[r²SCAN+rVV10] orthorhombic AlCl2F in Immm: mean atomic volume = 17.9 Å³/atom